Calculated properties

TaFe4Au (space group F-43m) was studied in hybrid DFT (HSE06), where its electronic DOS in a window of about ±0.2 eV centered on the Fermi energy equals 0.238 states/eV per atom, its spin polarization P close to the Fermi level equals 5.79 % and its highest spin moment of any atom equals 3.027 μB.

Within optB86b-vdW, rock-salt YSb (space group Fm-3m) is found to have an electronic DOS in a window of about ±0.2 eV centered on the Fermi energy of 0.144 states/eV per atom.